## In₆Al₂N₇Sb in Cm
PET-OMat-S (machine-learned potential) results
remark: without LO-TO splitting
top zone-centre optical mode: 695 cm⁻¹

## Cd₅Se₂Te₃ in I4̄m2, pressurized to 3 GPa
PBEsol results
harmonic mean of the directional hole effective masses: 0.167 m₀

## Ba₃HfTi₂O₉ in P4mm
r2SCAN results
enthalpy of formation: -3.48 eV per atom

## SiC₂ (silicon dicarbide) in P3̄m1, +1% (0001) biaxial strain
PBEsol results
lowest optical phonon frequency at Γ (imaginary shown as negative): 199.1 cm⁻¹

## Ga₂Al₂N₃As in P3m1
SCAN results
density of states within about 0.2 eV of the Fermi energy: 0.153 states/eV per atom

## In₂AlGaO₆ in R3̄, pressurized to 15 GPa
PBE results
harmonic mean of the directional hole effective masses: 1.439 m₀

## TlSe (thallium monoselenide) in I4/mcm
LDA results
lowest optical phonon frequency at Γ (imaginary shown as negative): 19.92 cm⁻¹

## NbC (niobium monocarbide) in P6₃/mmc
optB88-vdW results
density of states within about 0.2 eV of the Fermi energy: 0.454 states/eV per atom

## TiMoIr₃Co₃ in P4̄m2
PBEsol results
D_calc: 14.62 g/cm^3
mean NN distance: 2.595 Å
lattice constant a: 3.711 Å
length of lattice vector c: 7.397 Å
average nearest-neighbor distance at the 12-coordinate Ir site: 2.626 Å

## Mo6IrPt in Pm-3, +1.12% shear strain between [110] and [001]
PBE results
mean NN distance: 2.564 Å
distance from iridium to the closest atom in its first coordination shell: 2.786 Å
distance from iridium to the furthest atom in its first coordination sphere: 2.800 Å

## InGaAlP3 in P3m1
PBEsol results
incompressibility: 78 GPa

## cubic perovskite barium stannate, -0.5% uniaxial strain parallel to [001]
GLLB-SC results
remark: doubtful
harmonic mean of the directional hole effective masses: 1.205 m₀

## PtSSe, sheet, -2% biaxial strain in its plane
PBEsol results
mean NN distance: 2.414 Å
distance between the outermost atomic planes: 2.612 Å
distance from platinum to the closest atom in its first coordination shell: 2.388 Å
distance from platinum to the furthest atom in its first coordination sphere: 2.466 Å

## InAlPAs in R3m, +2% (0001) biaxial strain
PET-OMat-S (machine-learned potential) results
strain energy: 7.883 meV/atom
mean in-plane stress (negative in compression): 2.443 GPa

## Co₂GeSi in P2₁
PBEsol results
volume per atom: 11.2 Å3/atom

## CaNb₂O₆ (calcium metaniobate) in Fm3̄m
PBE results
GH: 99.83 GPa
Young's modulus E in the Hill approximation: 254.7 GPa
elastic stiffness constant C12: 75.10 GPa
elastic stiffness constant C44: 68.45 GPa
isotropic Poisson ratio (VRH): 0.276
longitudinal wave speed cL in a polycrystal: 8.627 km/s

## CsHgMoS4 in F-43m
PBE results
density of states within about 0.2 eV of the Fermi energy: 0.607 states/eV per atom

## HfMoN2 in P-6m2
PBEsol results
lowest optical phonon frequency at Γ (imaginary shown as negative): 95.41 cm⁻¹

## Li₄TaCo₃O₈ in R3̄m, -4.5% uniaxial strain parallel to [0001]
PBEsol results
mean lateral strain ε_lat: 0.987 %

## MoB4 in Immm
r2SCAN results
density of states within about 0.4 eV of the Fermi energy: 0.087 states/eV per atom

## CaPbSn₂Se₆ in P4/mmm
LDA results
density of states within about 0.2 eV of the Fermi energy: 0.435 states/eV per atom

## TiZrSi₂O₈ in I4̄m2, using the HfZrSi₂O₈ cell parameters
WC results
calculated bandgap energy: 2.20 eV

## Sr2MnPt2O7 in P-421m
PBE+U results
volume per atom: 15.8 Å3/atom

## Ga₇AlN₈ in P3m1, -1% (0001) biaxial strain
GFN1-xTB (tight binding) results
strain energy: 1.756 meV/atom
mean in-plane stress (negative in compression): -2.223 GPa